Pd₂CuAg (space group P4/mmm, #123) by r²SCAN+rVV10 => volume 14 Å³/atom
ordered CaCd₀.₇₅Zn₀.₂₅Hf₂O₆ (001) (space group P1̄, #2) by r2SCAN => ionization potential 6.8 eV
BiInS₂ (space group P2₁/m, #11) by r²SCAN+rVV10 => formation energy -0.6 eV/atom
CuAu-I-type GaSb₀.₅As₀.₅ by HSE06 => calculated least direct gap 0.66 eV, calculated band gap with spin-orbit coupling 0.45 eV [expt.: GaSb0.5As0.5 (alloy, F-43m): band gap 0.81 eV]
perovskite NdCuO3 (space group Pnma), (121) surface, slab: large by RPBE => adsorption energy of O by RPBE 2.36 eV, adsorption energy of OOH by RPBE 3.98 eV, adsorption energy of O less that of OOH by RPBE -1.63 eV
Fe₃Sn (space group R3̄m, #166), interstitial hydrogen atom by r2SCAN (remark: in a cell of 16 atoms) => binding energy of one added H atom 0.06 eV, volume that one added H atom takes up 1.5 Å³
BaAg2GeS4 (space group I-42m) by r²SCAN+rVV10, harmonic => lowest optical phonon at Γ (negative if imaginary) by r2SCAN -14 cm⁻¹, highest phonon at Γ without the LO shift by r2SCAN 395 cm⁻¹, lowest phonon among the waves that double the cell (negative if imaginary) by r2SCAN 17 cm⁻¹, most imaginary phonon (negative, or 0 if there is none) by r2SCAN -14 cm⁻¹, top of the phonon spectrum by r2SCAN 414 cm⁻¹
Ta2Ru2SnTe (space group I-42d), (001) surface by r2SCAN => surface energy 2.2 J/m2
CrMnPt₂ (space group P4/mmm, #123) by r2SCAN => density 14.25 g/cm³, energy above competing phases -23 meV/atom, cohesive energy 5.16 eV/atom, states at Fermi level 0.33 per eV per atom
CoNi₂OsRh₂Pt₃ (109) (space group I4mm, #107), slab: large by learned potential, on a structure that it relaxed and DFT didn't => adsorption energy of N by a learned potential, on a structure that it relaxed and DFT didn't -0.69 eV, adsorption energy of O by a learned potential, on a structure that it relaxed and DFT didn't 0.03 eV, adsorption energy of N less that of O by a learned potential, on a structure that it relaxed and DFT didn't -0.71 eV
Cs2Li2HfS4 (space group P42/mcm) by r2SCAN => density 3.75 g/cm³, cohesive energy 4.17 eV/atom
Bi₃NbO₇ (space group C222₁, #20) by HSE06 => formation energy -1.7 eV/atom